Ca₃BN₃ in No. 123, Nᵢ defect
functional: hybrid DFT (HSE06)
transition level above valence band (+1/0): 0.61 eV
transition level below conduction band (+1/0): 0.72 eV
transition level above valence band (0/-1): 0.82 eV
transition level below conduction band (0/-1): 0.51 eV
transition level above valence band (-1/-3): 0.93 eV
transition level below conduction band (-1/-3): 0.40 eV

PdRb₃H₅ in No. 127, Cuᵢ defect, at the chemical potential limit most favorable to the defect
functional: r2SCAN with HSE06 band edges
formation energy with Fermi level in mid gap: 0.89 eV

yttrium molybdate in No. 113, Co_Mo defect, 4e (0.21, 0.71, 0.64), under optimal growth conditions for forming this defect
functional: r2SCAN with HSE06 band edges
formation energy with Fermi level at valence band top (charge +1): 3.31 eV
formation energy with Fermi level at valence band top (charge 0): 4.74 eV
formation energy with Fermi level at valence band top (charge -1): 6.90 eV
formation energy with Fermi level at valence band top (charge -2): 10.04 eV
formation energy with Fermi level at valence band top (charge -3): 14.86 eV

NaCl-type manganese mononitride, (210)-oriented surface, terminated by a half layer of MnN, with MnN beneath
functional: DFT (r2SCAN)
work function: 3.93 eV